Simulation summary

Crystal  Space group  System  Theory  Result
β-Ga2O3  C2/m  vanadium-on-Ga substitution, charge 0, spin 1, on the Ga site with 6 O at a mean 2.00 Å, about Cs symmetry, nucleus: Ga with 4 O at 1.83 to 1.86 Å, 3.43 Å from the atom with the most spin, mean of 2 alike  DD-PBE0 on HSE06 geometries  C_Q(⁶⁹Ga) 15.1 MHz; ∫(ρ↑ − ρ↓) dV over the atom's Voronoi cell 0.001 electrons
wurtzite GaN  P63mc  Fe-on-Ga substitution adjacent to a P-on-N substitution, charge 0, spin 5/2, about C3v symmetry, nucleus: Ga with 3 N at 1.93 to 1.94 Å and 1 P at 2.22 Å, 3.69 Å from the atom with the most spin, mean of 3 alike  HSE06  C_Q(⁶⁹Ga) 2.48 MHz; asymmetry parameter of the electric-field-gradient (EFG) tensor 0.78; ∫(ρ↑ − ρ↓) dV over the atom's Voronoi cell 0.020 electrons; s-orbital spin population in the atom's PAW sphere 0.001 electrons; p contribution to the site's PAW-sphere spin magnetisation 0.008 electrons; integrated d spin density inside the atomic PAW sphere 0.004 electrons